First-principles data

ZrSn3S7Se [Pm] | MACE-MPA-0+D3(BJ) (machine-learned potential) | volume per atom: 23 Å³ per atom
Nb2WMo3 [Cmmm] | PET-OMAD-S (machine-learned potential) | Voigt–Reuss–Hill shear modulus: 80.03 GPa | Hill-averaged Young's modulus: 214.8 GPa | Poisson's ratio (Voigt–Reuss–Hill average): 0.342 | longitudinal wave speed c_L in a polycrystal: 5.421 km s⁻¹ | transverse elastic wave velocity in the polycrystal: 2.654 km s⁻¹ | Debye temperature Θ_D from the average sound velocity: 352.1 K